O vacancy near the interface between monoclinic HfO2(001) and amorphous SiO2, HfO2 on top, 0.5 Å into the monoclinic HfO2 from interface 2, total charge +1, reaction: H in the O vacancy → the vacancy + H on a nearby anion; HISS (remark: one path at one site in one model; not checked against measurements); forward barrier: 2.71 eV; reverse barrier: 0.53 eV; reaction energy (final less initial state): 2.19 eV
regular O atom near the interface of amorphous Al2O3 on β-Ga2O3(-201), 5.4 Å into the amorphous Al2O3 from interface 2, total charge +1, reaction: O-H → H on another O, sought towards the channel's middle; DFT-r2SCAN (remark: one path at one site in one model; the reactants have a lower arrangement; not checked against measurements); forward barrier: 0.51 eV
near-interface trivalent silicon (two N back bonds, one O back bond), Si4O5N2 on Si(001), 1.9 Å into the amorphous Si4O5N2 from interface 1, total charge 0, reaction: Si-H + NH3 → Si-NH2 + H2; r2SCAN+rVV10 (remark: one path at one site in one model; a route with other bond changes is lower; an end point may not be fully relaxed; more than one step, with one saddle converged; the path dips below its start; not checked against measurements); forward barrier: 2.44 eV
Ga3≡N• dangling bond near the SiO2/GaN(1-100) interface, 0.8 Å into the GaN from interface 1, total charge 0, reaction: N• + H2 → N-H + H; DFT-r2SCAN (remark: one path at one site in one model; not checked against measurements); forward barrier: 0.07 eV
intact In–O bond close to the interface between amorphous SiO2 and the amorphous InGaZnO4 beneath it (model 2), 0.4 Å into the amorphous SiO2 from interface 1, total charge 0, reaction: In-O + NH3 → In-NH2 + H-O; HISS (remark: one path at one site in one model; the bonds that change differ from those named; may include a change elsewhere in the stack; not checked against measurements); forward barrier: 3.18 eV; reverse barrier: 0.16 eV; reaction energy (final less initial state): 3.02 eV
a Ge dangling bond (backed by two Ge and one O) near the interface of GeO2 on Ge(001), 0.9 Å into the Ge from interface 1, total charge 0, reaction: Ge-H + HF → Ge-F + H2; RPBE (remark: one path at one site in one model; not checked against measurements); forward barrier: 1.35 eV; reverse barrier: 1.43 eV; reaction energy (final less initial state): -0.08 eV
a Si dangling bond (backed by two C and one N) near the interface of nitrided SiO2 on 4H-SiC(11-20), 0.6 Å into the 4H-SiC from interface 2, total charge 0, reaction: Si• + H2 → Si-H + H; HISS (remark: one path at one site in one model; a doubtful saddle; no saddle lies above both ends; the same calculation in HSE06 missed its lab check); forward barrier: 0.43 eV
SiO2 on Si0.75Ge0.25(001) strained to Si, Si dangling bond (backed by two Si and one Ge, a centre of the Pb family) near the interface, 0.9 Å into the Si0.75Ge0.25 from interface 1, total charge -1, reaction: Si-H → H in one of that atom's back bonds; HISS (remark: one path at one site in one model; a carrier stays in the bands, so the reacting atoms have another charge; the same calculation in HSE06 missed its lab check); forward barrier: 1.96 eV; reverse barrier: 0.11 eV; reaction energy (final less initial state): 1.84 eV
a regular Si-N bond near the interface of Si3N4 on Si(001), 0.5 Å into the Si from interface 1, total charge 0, reaction: Si-N + H2O → Si-OH + H-N; DFT-r2SCAN (remark: one path at one site in one model; the start is hardly a minimum; not checked against measurements); forward barrier: 0.01 eV; reaction energy (final less initial state): -0.61 eV
SiO2 on biaxially strained Si0.5Ge0.5(001) (in-plane lattice constant of Si), Si dangling bond (backed by two Si and one Ge, a model of the Pb1 centre) near the interface, 1.0 Å into the Si0.5Ge0.5 from interface 1, total charge 0, reaction: Si• + H2 → Si-H + H; DFT-r2SCAN (remark: one path at one site in one model; the same calculation in HSE06 missed its lab check); forward barrier: 1.23 eV; reverse barrier: 0.08 eV; reaction energy (final less initial state): 1.15 eV
missing oxygen atom near the interface of o-Hf0.5Zr0.5O2(100) on a-Al2O3, 0.7 Å into the amorphous Al2O3 from interface 1, total charge +1, reaction: H in the O vacancy → the vacancy + H on a nearby anion; HISS (remark: one path at one site in one model; not checked against measurements); forward barrier: 3.79 eV; reverse barrier: 0.42 eV; reaction energy (final less initial state): 3.37 eV
Ga dangling bond (two As and one O neighbours) near the interface of Al2O3 on Ga-terminated GaAs(001), 0.8 Å into the GaAs from interface 1, the upper cation-terminated (001) face of GaAs against Al2O3, total charge 0, reaction: Ga• + HF → Ga-F + H; RPBE (remark: one path at one site in one model; the released atom ends up bonded, not free; the start is hardly a minimum; not checked against measurements); forward barrier: 0.00 eV
DB_Si (Ge2O back-bond configuration) near the Si0.75Ge0.25(001)/SiO2/HfO2 interface (Si0.75Ge0.25 at the in-plane lattice constant of Si), 0.4 Å into the Si0.75Ge0.25 from interface 4, the lower (001) face of Si0.75Ge0.25 against SiO2, total charge 0, reaction: Si-H + NH3 → Si-NH2 + H2; RPBE (remark: one path at one site in one model; not checked against measurements); forward barrier: 2.55 eV
missing O atom near the interface of amorphous Al2O3 with amorphous InGaZnO4, 0.4 Å into the amorphous Al2O3 from interface 2, total charge +2, reaction: H in the O vacancy + H on a nearby anion → the vacancy + H2; DFT-HSE06 (remark: one path at one site in one model; not checked against measurements); forward barrier: 1.62 eV; reverse barrier: 0.15 eV; reaction energy (final less initial state): 1.46 eV
a regular Si-N bond near the interface of Si3N4 on the polar faces of GaN, 1.1 Å into the amorphous Si3N4 from interface 2, the N face, (000-1), of GaN against Si3N4, total charge 0, reaction: Si-N + HF → Si-F + H-N; RPBE (remark: one path at one site in one model; the bonds that change differ from those named; may include a change elsewhere in the stack; not checked against measurements); forward barrier: 3.13 eV; reverse barrier: 2.86 eV; reaction energy (final less initial state): 0.27 eV
SiO2 on Si(001), Si dangling bond (backed by three Si, a centre of the Pb family) near the interface, 0.9 Å into the Si from interface 1, total charge +1, reaction: Si-H + H in a bond of the channel → bare Si + H2; HISS (remark: one path at one site in one model; the H2 is bound to the site; may include a change elsewhere in the stack; the same calculation in HSE06 missed its lab check); forward barrier: 1.56 eV; reverse barrier: 0.60 eV; reaction energy (final less initial state): 0.96 eV